Calculated properties

formula & space group & system & method & remark & result \\
\hline
TiGe2 & I4/mmm & - & DFT (LDA) & doubtful: it includes the strain energy of another functional's geometry & ΔE (vs. Fddd phase) 182.5 meV/atom \\
In$_7$P$_3$Sb$_4$ & Imm2 & +1% uniaxial strain along [100] & DFT-PBE & - & strain energy E$_s$ 0.568 meV/atom; longitudinal stress in uniaxial tension (+) or compression (−) 0.591 GPa \\
Rb$_4$Sb$_3$Br$_3$ & Cm & - & SCAN & doubtful & electronic DOS in a window of about ±0.2 eV centered on the Fermi energy 0.252 states/eV per atom \\
TiZr$_3$O$_8$ & I4/mmm & at 4 GPa & DFT-r2SCAN & - & a 4.998 Å; lattice constant c 9.989 Å; crystallographic density D$_x$ 5.983 g/cc; mean distance to the closest neighbouring atom 2.134 Å; shortest bond length from Ti to its first coordination sphere 2.118 Å; longest Ti–X distance (X = first-shell neighbor) 2.118 Å \\
Cr$_2$Nb$_2$C$_3$Si & P3m1 & -0.5% biaxial strain in the (0001) plane & DFT (LDA) & - & V/N 10.6 Å³ per atom \\
PbSiP$_2$ & R3m & - & r²SCAN+rVV10 & - & m$_e$* 0.31 m₀ \\
MgHg$_2$N$_2$ & P$\bar{3}$m1 & - & DFT-PBE & - & electronic DOS in a window of about ±0.2 eV centered on the Fermi energy 0.471 states/eV per atom; VRH shear modulus G 32.13 GPa; Hill Young's modulus E$_H$ 86.23 GPa; c$_{11}$ 134.4 GPa; c$_{12}$ 58.27 GPa; c$_{13}$ 74.21 GPa \\
WTaSe$_3$Te & P3m1 & +2.4% biaxial strain in the (0001) plane & DFT-PBE & - & theoretical band gap E$_g$ 0.00 eV \\